Computed values

Calculations on Mn4Ta2O9 (space group P-3c1) with Meep, on r²SCAN with the gap of HSE06 yield a wire-grid extinction ratio at 248 nm of 17.8 dB and a wire-grid transmittance at 248 nm of 56 %.
With Meep, on r²SCAN, we obtain for Co5Ru2Si (space group #55) a wire-grid extinction ratio at 248 nm of 23.3 dB and a wire-grid transmittance at 248 nm of 48 %.
With Meep, on r²SCAN, we obtain for ThCo2Ni3 (space group #65) a wire-grid extinction ratio at 248 nm of 27.7 dB and a wire-grid transmittance at 248 nm of 48 %.
With Meep, on r²SCAN+U with the gap of HSE06, we obtain for K2Cu3Ge5O14 (space group P-1) a wire-grid extinction ratio at 248 nm of 2.6 dB and a wire-grid transmittance at 248 nm of 88 %.